Simulation summary

Q: What does r²SCAN+rVV10 give for interstitial P in molybdenite (MoS2) [P63/mmc]?
A: The Q_Bader(P), q = -1 is 0.38 e.

Task: estimate the r²SCAN+rVV10 result for P substituting for As in monoclinic As2 Se3 [C2/m] (at the 4i position with 3 Se nearest neighbours at 2.47 Å on average).
Answer: Q_Bader(P), q = 0 0.35 e, Q_Bader(P), q = -2 0.17 e and Q_Bader(P), q = -4 0.13 e

Task: estimate the DFT-r2SCAN result for substitutional P in cubic C [Fd-3m] (remark: this charge state isn't settled).
Answer: Q_Bader(P), q = 0 3.15 e

Q: What does DFT-r2SCAN give for P substituting for N in monoclinic Al7 In1 N8 [Cm] (chemically ordered alloy, 2a site, 4 Al neighbors, mean bond length 1.94 Å) (remark: this charge state isn't settled)?
A: The Q_Bader(P), q = +6 is 2.03 e, the Q_Bader(P), q = +3 is -0.44 e, the Q_Bader(P), q = +2 is -1.06 e, the Q_Bader(P), q = +1 is -1.79 e and the Q_Bader(P), q = 0 is -2.34 e.

Q: What does DFT-r2SCAN give for P on N's site in wurtzite AlN [P63mc] (remark: this charge state isn't settled)?
A: The Q_Bader(P), q = +6 is 2.05 e, the Q_Bader(P), q = +3 is -0.54 e, the Q_Bader(P), q = +1 is -1.88 e and the Q_Bader(P), q = 0 is -2.37 e.

Q: What does DFT-r2SCAN give for P substituting for Si in zincblende GeSi [F-43m]?
A: The Q_Bader(P), q = +1 is -0.61 e.

Task: estimate the DFT-r2SCAN result for P substituting for Zn in rhombohedral Ga1 In1 O4 Zn1 [R3m].
Answer: Q_Bader(P), q = +3 3.88 e